compound & space group & system & method & ionization potential [eV] \\
\hline
CdZnS$_{2}$(10$\bar{1}$0) surface & P6$_{3}$mc & d$_{slab}$ = 3.5 Å & PBE & 5.79 \\